DFT results

compound & space group & system & method & remark & workfunction [eV] & lab value \\
\hline
ZrMoN2 & P-6m2 & (11-20) surface, 7.4 Å film & LDA & - & 4.07 & - \\
1T-TiSe2 & P-3m1 & sheet, 4 layers & PBE+D3(BJ) & - & 5.34 & - \\
Na2MgPb & P6_3/mmc, No. 194 & (10-10) face, 8.9-Å-thick slab & LDA & - & 2.89 & - \\
TiB & Pnma & (010) surface, 7.6 Å film & r2SCAN & - & 3.92 & - \\
FeSi-type CoSi & - & (001) face, 6.6-Å-thick slab & r2SCAN & - & 4.52 & CoSi (P213): work function = 4.87 eV (polycrystal) \\
ZrNbN2 & P-6m2, No. 187 & (11-20) face, 9.2-Å-thick slab & r2SCAN & - & 3.89 & - \\
Mn3Pt & P6_3/mmc, No. 194 & (0001) face, 7.9-Å-thick slab & r2SCAN & doubtful & 5.30 & - \\
C54 TiSi2 & - & (010) face, 4.1-Å-thick slab & PBEsol & - & 4.46 & TiSi2 (Fddd): work function = 3.95 eV \\
RuPt & P-6m2, No. 187 & (11-20) face, 9.6-Å-thick slab & PBEsol & - & 5.01 & - \\
CoP & - & (001) surface slab, around 11 angstroms thick, outermost phosphorus swapped out for arsenic & PBE & - & 4.74 & - \\
HfNbCN & R3m, No. 160 & (11-20) face, 4.8-Å-thick slab & PBE & - & 3.72 & - \\
CoNi & R-3m, No. 166 & (10-10) face, 5.6-Å-thick slab & AM05 & - & 4.32 & - \\
ordered W0.5Mo0.5Si2 & Cmme, No. 67 & (110) face, 5.9-Å-thick slab & PBEsol & - & 4.91 & - \\
TiAs & P6_3/mmc, No. 194 & (11-20) face, 3.6-Å-thick slab & r2SCAN+rVV10 & - & 4.93 & - \\
Co & Fm-3m, No. 225 & (110) face, 3.7-Å-thick slab & PBEsol & - & 4.49 & Co (fcc, Fm-3m): work function = 5 eV \\
Heusler MnCo2Si & Fm-3m & (110) surface, 5.9 Å film & PBEsol & - & 4.86 & - \\
CsRbPt3S4 & Fmm2, No. 42 & (110) face, 11.0-Å-thick slab & PBEsol & - & 4.08 & - \\
FeB-type TiSi & Pnma, No. 62 & (100) face, 6.5-Å-thick slab & PBEsol & - & 3.01 & - \\
NiSi & Pmmn, No. 59 & (010) face, 11.5-Å-thick slab & PBEsol & - & 4.96 & NiSi (Pnma): work function = 4.7 eV \\
Sn3Se2S4 & - & Ga_Sn (site 1 of 2) in a sheet, 1 out of 12 & r2SCAN & - & 6.80 & - \\
WGeSn & C2/m, No. 12 & (100) face, 17.3-Å-thick slab & PBEsol & - & 4.43 & - \\
rocksalt LuS & Fm-3m, No. 225 & (110) face, 7.5-Å-thick slab & WC & - & 2.76 & - \\
TiNbO4 & Cmmm, No. 65 & (100) face, 13.2-Å-thick slab & PBEsol & - & 4.83 & - \\
CoNi2Cu & Pmm2 & (110) surface, 6.0 Å film & PBEsol & - & 5.09 & - \\
HgIn & R-3m, No. 166 & (11-20) face, 11.1-Å-thick slab & PBE+D3 & - & 3.82 & - \\
PtSn & - & (10-10) film, about 7 Å thick, with In for the outermost Sn & PBEsol & - & 4.03 & - \\
rocksalt VC & - & (001) face, 10.3-Å-thick slab & LDA & - & 4.77 & VC (Fm-3m): work function = 3.85 eV (298 K) \\
ZrTi2N3 & Immm, No. 71 & (001) face, 9.3-Å-thick slab & r2SCAN & - & 3.24 & - \\
Au4NI & I-4m2, No. 119 & (100) face, 10.8-Å-thick slab & r2SCAN & - & 4.31 & - \\
TiCuAl4 & Amm2, No. 38 & (010) face, 3.9-Å-thick slab & PBE & - & 4.15 & - \\
TiSnSe2S2 & - & 2D sheet & PBE & - & 5.95 & - \\
Co2NiSi6 & Immm, No. 71 & (110) face, 9.2-Å-thick slab & PBE & - & 5.14 & - \\